Simulation summary

[HSE06] MgPd4Sb (space group C2/m), neutral magnesium vacancy (V(Mg)), 36-atom cell: DOS within ~0.4 eV of EF = 0.309 states/eV per atom
[r2SCAN] DyNi2Ge2 (space group I4/mmm): DOS within ~0.4 eV of EF = 0.872 states/eV per atom, degree of spin polarisation around EF = -30.73 %, maximum spin magnetic moment on a single atom = 4.686 μB
[LDA] Zr2InN (space group P6_3/mmc), substitutional boron impurity at the nitrogen site (B(N)), 1 in 8: DOS within ~0.4 eV of EF = 0.394 states/eV per atom
[rev-vdW-DF2] La3IrPt2 (space group C2/m): DOS within ~0.4 eV of EF = 0.581 states/eV per atom
[PBEsol] Ir3Rh (space group P4/mmm), Cu substituting for Ir (next to 12 Ir), 1 in 24: DOS within ~0.4 eV of EF = 1.038 states/eV per atom
[PBEsol] V4CP2N (space group P-3m1): DOS within ~0.4 eV of EF = 0.612 states/eV per atom
[PBEsol] Ta2GaC MAX phase, substitutional yttrium impurity at the tantalum site (Y(Ta)), 1 in 16: DOS within ~0.4 eV of EF = 0.350 states/eV per atom
[vdW-DF] BaCaNi2Si2 (space group P4mm), substitutional lutetium impurity at the barium site (Lu(Ba)), 1 in 4 (remark: doubtful: it relaxed to a cell whose proportions differ from the given one's by over 8%): DOS within ~0.4 eV of EF = 0.776 states/eV per atom